First-principles data

r2SCAN predicts that a Zn atom (bonded to 4 O at 1.98 to 2.23 Å) in amorphous Ga-Zn oxide (Ga:Zn = 2:1) (defect-free, quenched sample 7) (remark: such values missed their lab check; a learned potential made the glass) has a quadrupole coupling C_Q of ⁶⁷Zn of 22.3 MHz and a field-gradient asymmetry η of 0.52.
HSE06 on r2SCAN geometries gives a Zn atom (bonded to 3 O; to 4 O without the defect; 1.67 Å from the defect) at an O vacancy with one H 2.7 Å away (charge -1; as H on metal; the missing O was bonded to 1 In, 1 Ga and 1 Zn; the metals nearest to the vacant site are Ga at 1.6 Å, Zn at 1.7 Å, In at 2.3 Å, Zn at 3.2 Å and Zn at 3.7 Å) in amorphous In-Ga-Zn-O (In:Ga:Zn = 5:1:6) (remark: such values missed their lab check; a learned potential made the glass; it may ionize in a larger cell; metals trap two of the electrons, and in HSE06 such forms are almost never as stable as charge +1) a quadrupole coupling C_Q of ⁶⁷Zn of 10.8 MHz.
HSE06 on r2SCAN geometries gives a Zn atom (bonded to 4 O; 3.09 Å from the defect) at an O vacancy with one H 2.4 Å away (charge -1; as H on metal; the missing O was bonded to 1 Ga and 2 Zn; the metals nearest to the vacant site are Zn at 1.5 Å, Ga at 1.6 Å, Zn at 1.6 Å, Zn at 3.5 Å and Ga at 3.6 Å) in InGaZnO$_4$ (amorphous, low density, 5.24 g/cm³) (remark: such values missed their lab check; a learned potential made the glass; metals trap two of the electrons, and in HSE06 such forms are almost never as stable as charge +1) a quadrupole coupling C_Q of ⁶⁷Zn of -18.2 MHz.
HSE06 on r2SCAN geometries gives a Zn atom (bonded to 4 O at 1.96 to 2.05 Å) in a-In-Zn-O (cation ratio In:Zn = 1:2) (pristine, quenched model 3) (remark: such values missed their lab check; a learned potential made the glass) a quadrupole coupling C_Q of ⁶⁷Zn of 12.0 MHz.
LAK on r2SCAN geometries predicts that a Zn atom (bonded to 4 O; 3.84 Å from the defect) at an O vacancy holding one H (charge -1; as H on metal; the missing O was bonded to 1 Ga and 2 Zn; nearest metals Zn at 1.3 Å, Zn at 2.0 Å, Ga at 2.7 Å, Ga at 3.2 Å and Ga at 3.4 Å) in amorphous Ga-Zn oxide (Ga:Zn = 1:2) (remark: such values missed their lab check; a learned potential made the glass; metals trap two of the electrons, and in HSE06 such forms are almost never as stable as charge +1) has a quadrupole coupling C_Q of ⁶⁷Zn of 27.2 MHz.
HSE06 on r2SCAN geometries gives a Zn atom (bonded to 5 O; 2.65 Å from the defect) at an O vacancy with one H 2.2 Å away (charge -1; as H on metal; the missing O was bonded to 1 Ga and 3 Zn; the metals nearest to the vacant site are Ga at 1.5 Å, Zn at 1.7 Å, Zn at 1.8 Å, Zn at 2.0 Å and Ga at 3.3 Å) in a-Ga-Zn-O (cation ratio Ga:Zn = 1:1) (remark: such values missed their lab check; a learned potential made the glass; metals trap two of the electrons) a quadrupole coupling C_Q of ⁶⁷Zn of 15.2 MHz.
r2SCAN predicts that a Zn atom (bonded to 4 O at 2.01 to 2.07 Å) in a-Ga-Zn-O (cation ratio Ga:Zn = 1:5) (pristine, quenched model 4) (remark: such values missed their lab check; a learned potential made the glass) has a quadrupole coupling C_Q of ⁶⁷Zn of -15.9 MHz and a field-gradient asymmetry η of 0.80.
HSE06 on r2SCAN geometries gives a Zn atom (bonded to 5 O; 3.45 Å from the defect) at interstitial H (charge -1; as H on metal; nearest metals Ga at 1.5 Å, Ga at 2.6 Å, Ga at 2.8 Å, Ga at 3.4 Å and Zn at 3.4 Å) in amorphous In-Ga-Zn-O (In:Ga:Zn = 1:2:1) (remark: such values missed their lab check; a learned potential made the glass; usually not the lowest form at this charge; includes a lasting rearrangement of the glass) a quadrupole coupling C_Q of ⁶⁷Zn of 24.7 MHz.
LAK on r2SCAN geometries gives a Zn atom (bonded to 4 O; 3.72 Å from the defect) at an O vacancy with one H 3.7 Å away (charge -1; as H on metal; the missing O was bonded to 1 In and 2 Zn; the metals nearest to the vacant site are Zn at 1.7 Å, In at 1.8 Å, Zn at 1.8 Å, Zn at 3.0 Å and In at 3.4 Å) in a-In-Zn-O (cation ratio In:Zn = 2:1) (remark: such values missed their lab check; a learned potential made the glass; it may ionize in a larger cell; metals trap two of the electrons, and in HSE06 such forms are almost never as stable as charge +1) a quadrupole coupling C_Q of ⁶⁷Zn of 20.5 MHz.
r2SCAN gives a Zn atom (bonded to 3 O; to 4 O without the defect; 2.13 Å from the defect) at an O vacancy with one H 4.1 Å away (charge -1; as H on metal; the missing O was bonded to 1 In and 3 Zn; the metals nearest to the vacant site are In at 1.4 Å, Zn at 1.8 Å, Zn at 2.1 Å, Zn at 2.7 Å and Zn at 3.3 Å) in amorphous In-Zn oxide (In:Zn = 1:3) (remark: such values missed their lab check; a learned potential made the glass; it may ionize in a larger cell; metals trap two of the electrons, and in HSE06 such forms are almost never as stable as charge +1) a quadrupole coupling C_Q of ⁶⁷Zn of 28.3 MHz and a field-gradient asymmetry η of 0.57.
HSE06 on r2SCAN geometries predicts that a Zn atom (bonded to 4 O at 1.93 to 2.07 Å) in amorphous In-Ga-Zn-O (In:Ga:Zn = 1:3:6) (pristine, quenched model 6) (remark: such values missed their lab check; a learned potential made the glass; the sign means little, as η is near 1) has a quadrupole coupling C_Q of ⁶⁷Zn of 18.7 MHz.
r2SCAN gives a Zn atom (with a share of the trapped electrons; neighbours O at 1.95, 2.02 and 2.02 Å; nearest metal In at 2.55 Å; 4.16 Å from the defect) at interstitial H (charge -1; as a hydroxyl; nearest metals Zn at 2.4 Å, Zn at 2.4 Å, Zn at 2.7 Å, Zn at 2.7 Å and Zn at 3.0 Å) in a-In-Zn-O (cation ratio In:Zn = 1:5) (remark: such values missed their lab check; a learned potential made the glass; it may ionize in a larger cell; metals trap two of the electrons, and in HSE06 such forms are almost never as stable as charge +1; includes a lasting rearrangement of the glass) a quadrupole coupling C_Q of ⁶⁷Zn of 21.4 MHz and a field-gradient asymmetry η of 0.16.
LAK on r2SCAN geometries predicts that a Zn atom (bonded to 5 O; 2.61 Å from the defect) at an O vacancy holding two H (charge +2; as one H on metal and a hydroxyl; the missing O was bonded to 3 In and 1 Zn; nearest metals In at 2.0 Å, Zn at 2.3 Å, In at 2.4 Å, In at 2.8 Å and Zn at 2.8 Å) in amorphous In-Ga-Zn-O (In:Ga:Zn = 2:1:3) (remark: such values missed their lab check; a learned potential made the glass) has a quadrupole coupling C_Q of ⁶⁷Zn of 13.7 MHz.
LAK on r2SCAN geometries predicts that a Zn atom (bonded to 4 O; 2.72 Å from the defect) at interstitial H (charge -1; as a hydroxyl; nearest metals Zn at 2.5 Å, Zn at 2.7 Å, In at 2.8 Å, In at 2.8 Å and In at 2.9 Å) in a-In-Zn-O (cation ratio In:Zn = 5:1) (remark: such values missed their lab check; a learned potential made the glass; it may ionize in a larger cell; metals trap two of the electrons, and in HSE06 such forms are almost never as stable as charge +1) has a quadrupole coupling C_Q of ⁶⁷Zn of 25.7 MHz.
LAK on r2SCAN geometries gives a Zn atom (bonded to 4 O; 2.76 Å from the defect) at interstitial H (charge -1; as H on metal; nearest metals Zn at 1.7 Å, Zn at 1.8 Å, Zn at 2.8 Å, Zn at 3.1 Å and In at 3.5 Å) in amorphous In-Zn oxide (In:Zn = 1:1) (remark: such values missed their lab check; a learned potential made the glass; usually not the lowest form at this charge) a quadrupole coupling C_Q of ⁶⁷Zn of -21.9 MHz.